Relaxed structures from a DFT study of these cases:
- an O vacancy with 2 N in place of 2 O beside it near the interface of orthorhombic HfO2(100) on amorphous SiO2
- an O vacancy near the interface of orthorhombic HfO2(100) on amorphous SiO2

They can include metastable forms and reference structures, such as a clean host or a free molecule. Learned potentials proposed many of the starting structures, and made any amorphous part.

A periodic cell (Hf50N2O171Si37, charge -4), relaxed in r2SCAN:
260
Lattice="11.2608 0 0 0.0512 11.2991 0 0 0 25.829" pbc="T T T"
O 11.178 10.216 0.04
O 2.886 5.978 0.102
O 9.662 7.962 0.083
O 6.736 1.006 0.192
O 9.301 1.891 0.216
O 4.943 7.558 0.18
O 0.389 6.787 0.3
O 7.26 8.771 0.262
O 4.828 4.064 0.367
O 2.471 10.898 0.384
Hf 9.106 4.087 0.887
Hf 2.402 1.848 0.97
Hf 1.115 5.002 1.043
Hf 3.573 9.283 1.107
Hf 11.239 8.572 1.218
Hf 4.599 5.787 1.274
Hf 6.851 10.563 1.323
Hf 10.445 0.663 1.439
Hf 5.878 2.764 1.368
Hf 8.164 7.295 1.555
O 8.83 10.796 1.714
O 4.22 1.57 1.776
O 10.929 3.586 1.767
O 6.54 6.094 1.774
O 1.874 8.397 1.86
O 7.661 3.297 2.403
O 9.027 5.436 2.441
O 5.23 10.032 2.351
O 0.983 1.087 2.451
O 2.039 3.366 2.456
O 3.099 5.542 2.576
O 4.176 7.808 2.624
O 9.902 7.949 2.617
O 11.027 10.221 2.671
O 6.456 0.975 2.756
O 7.447 9.018 2.828
O 0.667 6.113 2.922
O 5.241 4.048 2.952
O 3 10.644 3.017
O 9.777 1.637 3.124
Hf 4.59 0.463 3.601
Hf 0.255 2.861 3.618
Hf 7.11 5.209 3.603
Hf 2.412 7.293 3.596
Hf 9.269 9.726 3.697
Hf 5.732 8.434 3.93
Hf 7.905 1.847 4.016
Hf 3.435 4.058 3.994
Hf 10.132 6.327 4
Hf 1.27 10.854 3.988
O 3.495 1.957 4.439
O 10.303 4.204 4.518
O 5.687 6.408 4.472
O 1.254 8.755 4.482
O 8.118 11.101 4.558
O 0.518 1.304 5.018
O 5.093 10.286 4.983
O 7.267 3.58 5.058
O 2.736 5.804 5.074
O 9.505 8.147 5.082
O 1.678 3.546 5.212
O 3.92 8.051 5.214
O 6.161 1.296 5.316
O 8.485 5.764 5.272
O 10.714 10.361 5.257
O 6.929 8.757 5.65
O 4.617 4.213 5.732
O 0.157 6.531 5.698
O 2.491 11.057 5.707
O 9.132 2.021 5.758
Hf 0.086 8.599 6.249
Hf 6.837 10.847 6.249
Hf 2.312 1.815 6.26
Hf 9.084 4.053 6.302
Hf 4.553 6.316 6.255
Hf 10.328 0.637 6.61
Hf 5.854 2.883 6.637
Hf 1.344 5.141 6.625
Hf 8.108 7.398 6.593
Hf 3.663 9.625 6.568
O 6.411 6.181 7.078
O 1.924 8.517 7.119
O 4.125 1.728 7.165
O 10.914 3.966 7.168
O 8.65 10.781 7.158
O 0.848 1.136 7.578
O 3.133 5.644 7.65
O 9.892 7.928 7.635
O 5.399 10.199 7.604
O 7.624 3.419 7.713
O 4.287 7.932 7.811
O 11.007 10.18 7.812
O 6.517 1.147 7.946
O 1.996 3.376 7.897
O 8.762 5.673 7.855
O 0.768 6.24 8.336
O 7.499 8.533 8.302
O 9.744 1.763 8.416
O 5.252 3.939 8.409
O 3.08 10.754 8.359
Hf 4.732 0.626 8.915
Hf 0.207 2.891 8.938
Hf 6.935 5.203 8.896
Hf 2.529 7.4 8.873
Hf 9.206 9.693 8.867
Hf 1.239 10.787 9.139
Hf 10.196 6.421 9.197
Hf 7.902 1.923 9.333
Hf 3.426 4.007 9.317
Hf 5.677 8.644 9.28
O 1.218 8.733 9.645
O 5.724 6.568 9.657
O 10.296 4.345 9.835
O 3.493 1.919 9.925
O 8.271 11.226 9.935
O 0.59 1.22 10.085
O 2.741 5.777 10.187
O 9.524 8.134 10.193
O 5.183 10.43 10.189
O 7.277 3.702 10.397
O 8.399 5.944 10.406
O 10.682 10.314 10.352
O 3.868 8.125 10.456
O 6.149 1.453 10.602
O 1.599 3.517 10.589
O 6.985 8.917 10.944
O 4.629 4.236 11.029
O 0.081 6.631 11.016
O 9.11 2.199 11.147
O 2.202 10.816 11.11
Hf 2.168 1.546 11.472
Hf 9.015 4.258 11.481
Hf 4.379 6.361 11.463
Hf 0.246 8.668 11.459
Hf 9.961 0.4 11.64
Hf 6.707 10.923 11.633
Hf 8.226 7.544 11.809
Hf 1.289 5.282 11.877
Hf 5.875 3.042 12.106
O 6.346 6.339 12.145
Hf 3.247 9.449 12.397
O 10.796 3.988 12.507
O 0.282 1.478 12.594
O 8.449 11.033 12.555
N 3.022 5.78 12.849
O 9.9 8.17 12.849
O 3.554 1.1 12.854
O 10.971 10.312 12.942
O 8.771 5.802 12.978
O 5.233 10.371 13.023
O 6.121 1.281 13.134
O 4.618 7.79 13.146
O 1.893 3.272 13.224
O 7.453 3.801 13.217
Si 0.288 2.877 13.371
Si 6.079 7.231 13.532
O 7.298 8.244 13.528
O 4.578 3.462 13.635
Si 4.796 0.502 13.722
O 0.734 5.867 13.8
Si 10.3 9.268 13.993
Si 7.786 5.16 14.109
N 2.638 9.908 14.138
Si 3.15 3.588 14.336
Si 2.241 6.126 14.329
O 6.47 6.022 14.611
O 11.015 2.709 14.846
O 0.229 8.713 14.916
O 9.126 9.616 15.078
O 2.78 4.865 15.249
Si 1.849 8.93 15.188
O 2.449 7.41 15.289
O 4.758 0.679 15.365
O 2.841 2.363 15.402
O 8.668 4.969 15.465
O 0.358 0.303 15.957
Si 11.049 1.787 16.155
Si 4.065 1.833 16.287
O 9.431 7.362 16.444
O 5.031 3.147 16.51
O 9.489 1.61 16.564
Si 9.135 8.959 16.561
Si 9.37 5.771 16.683
O 1.722 9.492 16.775
O 10.775 5.039 17.043
Si 0.504 10.467 17.134
O 0.569 2.652 17.284
O 7.47 3.073 17.317
O 7.689 9.153 17.35
O 10.319 9.717 17.392
Si 5.998 3.566 17.718
O 3.633 1.413 17.819
Si 8.686 2.176 17.831
Si 11.061 3.824 18.086
O 6.045 5.142 18.128
O 8.595 5.543 18.077
O 0.706 0.069 18.48
O 8.088 0.929 18.652
O 9.717 3.098 18.687
Si 7.014 8.895 18.818
O 5.532 2.728 19.022
Si 7.299 5.792 18.961
O 5.406 9.035 19.132
O 7.269 7.367 19.227
Si 4.204 1.846 19.288
O 0.677 4.327 19.323
O 1.29 6.892 19.675
O 7.733 9.91 19.852
Si 8.389 0.051 19.965
O 0.595 9.374 19.998
Si 0.295 10.943 19.963
O 4.646 0.522 20.082
O 9.998 11.16 20.187
O 3.27 2.664 20.356
O 7.448 5.061 20.387
Si 1.155 5.432 20.367
O 3.086 8.704 20.449
Si 1.542 8.229 20.56
Si 4.695 8.774 20.59
O 2.618 5.09 20.925
O 0.965 0.482 21.12
O 7.862 0.868 21.225
O 5.069 4.348 21.17
O 5.237 7.428 21.305
Si 3.558 3.892 21.42
O 0.153 5.536 21.636
Si 4.65 0.181 21.673
Si 6.57 4.61 21.665
O 5.104 9.925 21.659
O 0.996 7.965 22.061
O 7.227 3.257 22.222
O 3.221 0.382 22.32
Si 7.179 1.665 22.417
O 5.659 1.131 22.5
Si 1.666 0.675 22.557
O 6.503 5.753 22.803
Si 0.425 6.632 22.823
Si 5.473 7.01 22.867
O 3.387 3.654 23.011
O 1.397 2.164 23.122
O 4.076 6.664 23.563
O 10.342 6.783 23.682
O 6.18 8.201 23.71
O 1.212 10.891 23.651
O 8.021 1.36 23.755
O 1.631 6.214 23.778
Si 2.517 2.851 24.145
Si 2.832 6.946 24.619
O 3.306 1.702 24.922
O 2.681 8.475 25.087
Si 5.889 8.616 25.242
Si 7.881 1.865 25.274
Si 10.141 6.447 25.292
Si 1.163 11.05 25.254
O 1.896 3.577 25.496
O 10.674 4.808 25.513
O 7.386 3.371 25.592
O 5.209 10.039 25.601
O 0.618 1.231 25.738
O 8.597 5.876 25.766

A periodic cell (Hf50N2O171Si37, charge -3, net moment 1 μB), relaxed in r2SCAN:
260
Lattice="11.2608 0 0 0.0512 11.2991 0 0 0 25.829" pbc="T T T"
O 11.169 10.21 0.041
O 2.889 5.982 0.126
O 9.656 7.955 0.054
O 6.737 0.998 0.186
O 9.295 1.877 0.239
O 4.949 7.575 0.198
O 0.375 6.775 0.309
O 7.261 8.791 0.258
O 4.854 4.091 0.376
O 2.461 10.899 0.382
Hf 9.103 4.082 0.904
Hf 2.398 1.843 0.962
Hf 1.113 4.98 1.01
Hf 3.559 9.281 1.094
Hf 11.237 8.568 1.214
Hf 4.615 5.805 1.287
Hf 6.841 10.581 1.324
Hf 10.438 0.638 1.447
Hf 5.884 2.766 1.358
Hf 8.184 7.31 1.486
O 8.808 10.751 1.74
O 4.219 1.586 1.776
O 10.914 3.605 1.782
O 6.559 6.132 1.811
O 1.862 8.403 1.864
O 7.666 3.296 2.401
O 2.035 3.376 2.441
O 5.243 10.047 2.376
O 0.971 1.086 2.452
O 8.993 5.463 2.468
O 3.138 5.553 2.602
O 4.16 7.842 2.632
O 9.886 7.922 2.597
O 6.455 0.987 2.745
O 11.015 10.202 2.676
O 0.689 6.106 2.925
O 7.434 8.87 2.878
O 5.265 4.051 2.964
O 3.002 10.663 3.023
O 9.774 1.628 3.119
Hf 4.583 0.502 3.602
Hf 0.264 2.853 3.617
Hf 7.099 5.161 3.607
Hf 2.409 7.297 3.604
Hf 9.255 9.698 3.713
Hf 7.911 1.833 4.02
Hf 3.433 4.067 4.002
Hf 10.206 6.302 4.012
Hf 5.64 8.549 3.953
Hf 1.264 10.849 3.991
O 3.492 1.973 4.443
O 10.309 4.21 4.51
O 5.778 6.499 4.458
O 1.247 8.753 4.483
O 8.092 11.083 4.538
O 0.512 1.303 5.019
O 7.273 3.577 5.045
O 5.059 10.314 4.995
O 2.747 5.811 5.079
O 9.509 8.112 5.059
O 1.679 3.55 5.206
O 8.475 5.788 5.227
O 3.913 8.064 5.217
O 6.16 1.3 5.31
O 10.694 10.355 5.256
O 6.928 8.783 5.643
O 4.65 4.243 5.707
O 0.175 6.526 5.695
O 2.472 11.06 5.711
O 9.13 2.024 5.752
Hf 2.303 1.817 6.271
Hf 9.08 4.068 6.298
Hf 4.567 6.332 6.254
Hf 0.081 8.605 6.261
Hf 6.837 10.857 6.27
Hf 10.326 0.643 6.619
Hf 5.85 2.885 6.644
Hf 1.36 5.136 6.643
Hf 8.094 7.406 6.595
Hf 3.641 9.641 6.599
O 6.415 6.184 7.073
O 1.918 8.522 7.12
O 4.122 1.736 7.16
O 10.91 3.967 7.159
O 8.65 10.789 7.152
O 0.847 1.14 7.583
O 3.151 5.648 7.644
O 9.885 7.929 7.621
O 5.394 10.206 7.608
O 7.625 3.421 7.698
O 8.763 5.675 7.836
O 4.286 7.935 7.804
O 11.003 10.183 7.811
O 6.514 1.152 7.94
O 1.994 3.383 7.892
O 0.771 6.241 8.329
O 7.495 8.539 8.29
O 9.742 1.764 8.409
O 5.252 3.935 8.402
O 3.075 10.762 8.36
Hf 4.736 0.631 8.929
Hf 0.205 2.893 8.944
Hf 6.939 5.199 8.901
Hf 2.531 7.399 8.883
Hf 9.202 9.695 8.873
Hf 10.196 6.419 9.198
Hf 1.233 10.789 9.153
Hf 7.904 1.921 9.338
Hf 3.43 4.002 9.328
Hf 5.677 8.644 9.286
O 5.727 6.566 9.647
O 1.216 8.735 9.64
O 10.294 4.346 9.828
O 3.486 1.919 9.923
O 8.262 11.225 9.922
O 0.578 1.223 10.09
O 2.741 5.774 10.181
O 9.522 8.132 10.181
O 5.173 10.43 10.191
O 7.279 3.7 10.389
O 8.401 5.942 10.397
O 3.87 8.122 10.447
O 10.677 10.313 10.352
O 6.145 1.452 10.595
O 1.598 3.516 10.586
O 6.988 8.918 10.932
O 4.634 4.235 11.023
O 0.079 6.629 11.008
O 9.11 2.196 11.141
O 2.195 10.817 11.108
Hf 2.163 1.546 11.482
Hf 9.013 4.256 11.484
Hf 4.379 6.358 11.465
Hf 0.25 8.666 11.464
Hf 9.97 0.4 11.648
Hf 6.705 10.922 11.636
Hf 8.228 7.544 11.809
Hf 1.285 5.281 11.881
Hf 5.873 3.04 12.117
O 6.346 6.341 12.137
Hf 3.251 9.448 12.399
O 10.794 3.982 12.506
O 8.449 11.033 12.547
O 0.284 1.476 12.6
N 3.021 5.782 12.842
O 9.901 8.168 12.844
O 3.556 1.095 12.85
O 10.972 10.307 12.942
O 8.77 5.801 12.971
O 5.233 10.368 13.021
O 6.121 1.277 13.13
O 4.618 7.79 13.138
O 1.892 3.269 13.224
O 7.455 3.802 13.212
Si 0.286 2.876 13.38
Si 6.079 7.232 13.527
O 7.297 8.248 13.517
O 4.573 3.458 13.63
Si 4.797 0.497 13.724
O 0.736 5.863 13.797
Si 10.302 9.262 13.996
Si 7.789 5.161 14.11
N 2.635 9.904 14.132
Si 3.148 3.575 14.342
Si 2.244 6.12 14.328
O 6.471 6.024 14.604
O 11.013 2.704 14.852
O 0.236 8.698 14.905
O 9.131 9.61 15.079
O 2.781 4.859 15.245
Si 1.853 8.922 15.186
O 2.46 7.405 15.279
O 4.761 0.676 15.363
O 2.841 2.35 15.402
O 8.671 4.97 15.461
O 0.361 0.296 15.96
Si 11.045 1.777 16.161
Si 4.067 1.827 16.292
O 9.442 7.359 16.437
O 5.025 3.147 16.507
O 9.486 1.598 16.567
Si 9.142 8.954 16.566
Si 9.374 5.769 16.683
O 1.73 9.48 16.768
O 10.775 5.03 17.04
Si 0.516 10.458 17.134
O 0.565 2.64 17.291
O 7.467 3.08 17.301
O 7.698 9.145 17.357
O 10.33 9.71 17.392
Si 5.997 3.571 17.712
O 3.64 1.403 17.822
Si 8.675 2.177 17.825
Si 11.057 3.817 18.087
O 6.046 5.146 18.126
O 8.595 5.55 18.076
O 0.742 0.041 18.484
O 8.057 0.939 18.646
O 9.708 3.097 18.683
Si 7.022 8.895 18.826
O 5.534 2.734 19.018
Si 7.299 5.793 18.961
O 5.413 9.042 19.137
O 7.266 7.366 19.243
Si 4.212 1.845 19.288
O 0.675 4.324 19.32
O 1.288 6.894 19.674
O 7.747 9.912 19.854
Si 8.386 0.062 19.953
O 0.553 9.363 20.034
Si 0.294 10.939 19.96
O 4.659 0.528 20.091
O 10.001 11.207 20.152
O 3.271 2.661 20.354
O 7.452 5.054 20.385
Si 1.162 5.43 20.357
O 3.075 8.729 20.431
Si 1.539 8.231 20.558
Si 4.686 8.782 20.585
O 2.628 5.093 20.915
O 0.969 0.472 21.12
O 7.865 0.872 21.223
O 5.074 4.343 21.177
O 5.205 7.43 21.31
Si 3.561 3.891 21.41
O 0.17 5.524 21.637
Si 4.657 0.183 21.679
Si 6.575 4.611 21.665
O 5.098 9.925 21.665
O 1.034 7.947 22.073
O 7.229 3.261 22.24
O 3.228 0.389 22.332
Si 7.185 1.667 22.415
O 5.668 1.125 22.515
Si 1.668 0.666 22.551
O 6.505 5.764 22.797
Si 0.443 6.617 22.818
Si 5.467 7.012 22.863
O 3.381 3.654 23.005
O 1.394 2.15 23.131
O 4.082 6.656 23.587
O 10.353 6.769 23.672
O 6.17 8.207 23.714
O 1.211 10.884 23.651
O 8.034 1.359 23.755
O 1.629 6.198 23.805
Si 2.518 2.845 24.132
Si 2.834 6.936 24.628
O 3.311 1.71 24.931
O 2.68 8.466 25.103
Si 5.883 8.629 25.239
Si 1.152 11.05 25.248
Si 7.889 1.858 25.269
Si 10.148 6.431 25.273
O 1.892 3.572 25.487
O 10.67 4.791 25.506
O 7.394 3.363 25.598
O 5.205 10.05 25.618
O 0.605 1.226 25.746
O 8.6 5.865 25.762

A periodic cell (Hf50N2O171Si37, charge +4), relaxed in r2SCAN:
260
Lattice="11.2608 0 0 0.0512 11.2991 0 0 0 25.829" pbc="T T T"
O 11.158 10.242 0.033
O 6.695 1.099 0.145
O 2.85 6.016 0.135
O 4.906 7.673 0.222
O 9.255 1.934 0.339
O 0.323 6.768 0.329
O 7.223 8.851 0.272
O 2.457 10.939 0.349
O 4.827 4.154 0.433
Hf 2.38 1.845 0.957
Hf 9.061 4.118 0.959
Hf 1.071 4.967 0.967
Hf 3.562 9.328 1.1
Hf 11.251 8.591 1.173
Hf 6.798 10.704 1.232
Hf 5.869 2.799 1.348
Hf 4.611 5.902 1.271
Hf 10.418 0.618 1.422
Hf 8.185 7.39 1.393
O 4.209 1.597 1.789
O 8.747 10.705 1.755
O 10.859 3.701 1.858
O 6.546 6.186 1.867
O 1.856 8.439 1.879
O 7.662 3.328 2.432
O 2.013 3.388 2.446
O 5.319 10.065 2.4
O 0.94 1.092 2.452
O 9.886 7.912 2.541
O 3.198 5.575 2.63
O 8.851 5.594 2.581
O 6.463 1.024 2.729
O 4.154 7.89 2.655
O 10.996 10.194 2.68
O 0.716 6.122 2.946
O 5.285 3.992 3.046
O 7.478 8.62 3.018
O 3.016 10.673 3.021
O 9.766 1.615 3.133
Hf 4.596 0.522 3.594
Hf 0.251 2.837 3.61
Hf 7.025 5.099 3.628
Hf 2.41 7.305 3.594
Hf 9.23 9.669 3.691
Hf 7.919 1.817 4.007
Hf 3.414 4.062 3.985
Hf 10.258 6.293 3.993
Hf 5.631 8.567 3.957
Hf 1.257 10.839 3.973
O 3.485 1.96 4.484
O 10.302 4.228 4.532
O 5.793 6.506 4.476
O 1.244 8.751 4.506
O 8.064 11.058 4.552
O 0.507 1.285 5.036
O 9.526 8.084 5.043
O 5.044 10.329 5.043
O 7.271 3.564 5.058
O 2.736 5.807 5.088
O 1.664 3.536 5.22
O 8.427 5.817 5.203
O 6.139 1.304 5.319
O 3.911 8.064 5.256
O 10.666 10.343 5.275
O 4.644 4.25 5.724
O 0.165 6.519 5.728
O 6.904 8.8 5.72
O 2.451 11.044 5.738
O 9.121 2.024 5.783
Hf 4.56 6.324 6.232
Hf 0.066 8.599 6.241
Hf 2.295 1.794 6.256
Hf 9.072 4.084 6.258
Hf 6.831 10.863 6.26
Hf 10.318 0.63 6.599
Hf 5.83 2.884 6.629
Hf 1.355 5.115 6.609
Hf 8.092 7.403 6.557
Hf 3.646 9.649 6.601
O 6.399 6.212 7.096
O 4.098 1.753 7.25
O 10.889 3.971 7.189
O 1.895 8.563 7.161
O 8.629 10.792 7.206
O 0.827 1.132 7.608
O 3.14 5.642 7.646
O 9.853 7.943 7.637
O 7.599 3.453 7.7
O 5.415 10.215 7.721
O 8.764 5.672 7.832
O 1.984 3.379 7.921
O 4.266 7.96 7.851
O 10.978 10.168 7.861
O 6.493 1.165 7.955
O 0.765 6.261 8.327
O 5.246 3.963 8.432
O 7.504 8.514 8.366
O 3.084 10.788 8.395
O 9.74 1.764 8.458
Hf 2.496 7.381 8.808
Hf 4.721 0.646 8.945
Hf 0.181 2.893 8.91
Hf 6.918 5.244 8.867
Hf 9.182 9.688 8.867
Hf 1.226 10.793 9.116
Hf 10.19 6.4 9.151
Hf 7.87 1.989 9.269
Hf 3.426 4.018 9.291
Hf 5.686 8.692 9.259
O 5.667 6.639 9.649
O 1.287 8.724 9.736
O 10.349 4.391 9.892
O 8.305 11.269 9.978
O 0.593 1.217 10.125
O 3.558 1.932 10.069
O 2.724 5.787 10.178
O 9.656 8.126 10.246
O 7.25 3.753 10.375
O 8.38 5.996 10.379
O 10.706 10.299 10.449
O 5.025 10.443 10.43
O 6.208 1.442 10.59
O 1.62 3.452 10.593
O 3.777 8.208 10.555
O 7.028 9.017 10.907
O 4.651 4.332 11.041
O 2.224 10.806 11.046
O 9.048 2.282 11.105
O 0.166 6.611 11.054
Hf 4.428 6.408 11.395
Hf 0.171 8.623 11.398
Hf 9.923 0.566 11.479
Hf 2.153 1.519 11.503
Hf 8.969 4.33 11.494
Hf 6.859 10.972 11.675
Hf 1.229 5.11 11.769
Hf 8.179 7.583 11.801
Hf 5.885 3.041 12.031
Hf 3.663 9.717 12.047
O 6.334 6.465 12.108
O 10.782 3.921 12.52
O 0.187 1.341 12.637
O 8.632 11.048 12.584
N 3.016 5.683 12.768
O 9.838 8.348 12.782
O 3.465 0.606 12.92
O 8.742 5.865 12.978
O 6.126 1.259 13.078
O 4.554 7.863 13.08
O 5.326 10.307 13.149
O 1.816 3.084 13.25
O 7.378 3.883 13.155
O 0.413 9.873 13.209
N 1.782 9.148 13.314
Si 0.177 2.756 13.424
O 4.394 3.172 13.46
Si 6.04 7.323 13.529
O 7.27 8.326 13.502
O 0.864 5.87 13.688
Si 4.877 0.487 13.791
Si 7.732 5.212 14.123
Si 10.375 9.009 14.145
Si 2.356 5.927 14.327
Si 3.084 3.29 14.371
O 6.383 6.076 14.55
O 10.867 2.643 14.869
O 0.118 8.102 15.002
Si 1.678 8.547 15.012
O 9.27 9.6 15.132
O 2.816 4.655 15.189
O 2.656 7.283 15.153
O 4.82 0.634 15.399
O 2.811 2.119 15.441
O 8.589 4.995 15.453
O 0.312 0.287 15.923
Si 10.916 1.726 16.213
O 1.823 9.548 16.269
Si 4.085 1.748 16.385
O 4.945 3.136 16.485
O 9.32 7.341 16.459
O 9.383 1.488 16.636
Si 9.303 5.749 16.722
Si 9.2 8.946 16.668
O 10.716 4.997 16.986
Si 0.649 10.419 17.027
O 7.392 3.072 17.237
O 0.477 2.597 17.291
O 10.552 9.56 17.346
O 7.806 9.28 17.442
Si 5.944 3.603 17.693
O 3.671 1.31 17.879
Si 8.563 2.171 17.857
Si 10.981 3.804 18.083
O 6.009 5.182 18.078
O 8.553 5.504 18.105
O 1.121 11.114 18.404
O 7.896 1.01 18.746
O 9.624 3.107 18.661
Si 7.089 8.966 18.908
O 5.476 2.789 19.001
Si 7.245 5.822 18.963
O 7.28 7.402 19.191
O 5.481 9.138 19.201
Si 4.223 1.836 19.342
O 0.637 4.325 19.272
O 1.237 6.904 19.636
O 10.082 0.067 19.748
Si 8.494 0.109 19.949
O 7.878 9.935 19.94
Si 0.398 10.914 19.858
O 0.479 9.342 20.117
O 4.736 0.559 20.158
Si 1.138 5.431 20.304
O 3.06 8.727 20.35
O 3.226 2.639 20.358
O 7.375 5.098 20.388
Si 1.529 8.218 20.544
Si 4.665 8.802 20.586
O 2.619 5.109 20.838
O 1.052 0.437 21.053
O 5.049 4.29 21.208
O 8.184 0.859 21.325
O 5.184 7.433 21.3
Si 3.518 3.901 21.372
O 0.167 5.491 21.609
Si 4.716 0.188 21.735
Si 6.55 4.59 21.671
O 4.998 9.901 21.735
O 1.113 7.89 22.084
O 7.256 3.246 22.202
O 3.301 0.528 22.404
Si 7.326 1.655 22.4
Si 1.705 0.657 22.499
O 5.847 1.017 22.532
O 6.447 5.735 22.824
Si 0.436 6.58 22.774
Si 5.453 7.013 22.841
O 3.283 3.718 22.981
O 1.353 2.107 23.149
O 4.051 6.718 23.6
O 10.34 6.746 23.639
O 1.252 10.872 23.62
O 6.166 8.197 23.723
O 8.143 1.441 23.791
O 1.571 6.152 23.84
Si 2.46 2.874 24.077
Si 2.782 6.929 24.588
O 3.337 1.824 24.955
Si 10.133 6.431 25.218
O 2.588 8.443 25.163
Si 5.856 8.682 25.207
Si 1.137 11.075 25.2
Si 7.9 1.946 25.264
O 1.832 3.579 25.472
O 10.63 4.782 25.512
O 7.391 3.441 25.639
O 5.183 10.11 25.606
O 0.585 1.242 25.748
O 8.598 5.891 25.803
O 9.641 7.981 25.823
